Calculated properties

At the LAK on r²SCAN geometries level, an O atom (bonded to 3 Ga and 1 Zn; to 2 Ga and 1 Zn without the defect; 3.81 Å from the defect) at interstitial H (charge -1; as a hydroxyl; nearest metals Zn at 2.2 Å, Zn at 2.3 Å, Ga at 2.4 Å, Ga at 2.5 Å and Zn at 2.6 Å) in amorphous Ga-Zn oxide (Ga:Zn = 1:1) (remark: such values missed their lab check; a learned potential made the glass; metals trap two of the electrons; includes a lasting rearrangement of the glass) shows a ¹⁷O QCC (C_Q) of 3.60 MHz.
According to r2SCAN, an O atom (bonded to 3 Ga; 2.67 Å from the defect) at an O vacancy (charge +2; the missing O was bonded to 3 Ga; nearest metals Ga at 2.2 Å, Ga at 2.3 Å, Ga at 2.3 Å, Ga at 3.4 Å and In at 3.4 Å) in amorphous In-Ga oxide (In:Ga = 1:5) (remark: such values missed their lab check; a learned potential made the glass) has a ¹⁷O QCC (C_Q) of 5.96 MHz and an EFG asymmetry parameter η of 0.58.
At the r²SCAN with semicore states level, an O atom (bonded to 3 Ga at 1.84 to 2.01 Å) in amorphous Ga2O3 (defect-free, quenched sample 6) (remark: such values missed their lab check; a learned potential made the glass) shows a ¹⁷O QCC (C_Q) of 6.10 MHz.
According to r²SCAN with semicore states, an O atom (bonded to 2 Ga and 1 Zn at 1.79 to 1.95 Å) in amorphous indium gallium zinc oxide with an atomic ratio of In:Ga:Zn = 2:3:1 (quenched, defect-free, sample ID 8) (remark: such values missed their lab check; a learned potential made the glass) has a ¹⁷O QCC (C_Q) of 4.93 MHz.